DFT results

hydrogen interstitial (H_i) in a-In-Ga-Sn-O with In:Ga:Sn = 4:1:1, mean over sites
functional: HISS
remark: a learned potential made the glass; leaves out levels buried in the valence band, so may be too shallow
filled Kohn-Sham defect level of H relative to the conduction band minimum (CBM) in the -1 charge state: -2.42 eV